DFT results

[HSE06+D3(BJ)] Sc2Si4O11 (P-1): E_f = -3.06 eV per atom